* orthorhombic TiMnO4 [Cmmm], wavelength: 193: HSE06 with independent particles, at long wavelengths long-wave refractive index by independent particles on HSE06's bands 2.51, long-wave birefringence by independent particles on HSE06's bands 0.194
* cubic ZrOS [P213], wavelength: 193: HSE06 with independent particles, at long wavelengths long-wave refractive index by independent particles on HSE06's bands 2.51, long-wave birefringence by independent particles on HSE06's bands 0.000
* monoclinic Hg5MgS6 [C2], wavelength: 193: HSE06 with independent particles, at long wavelengths long-wave refractive index by independent particles on HSE06's bands 2.39, long-wave birefringence by independent particles on HSE06's bands 0.259
* monoclinic MgAgF5 [C2/c], wavelength: 193: HSE06 with independent particles, at long wavelengths long-wave refractive index by independent particles on HSE06's bands 1.66, long-wave birefringence by independent particles on HSE06's bands 0.334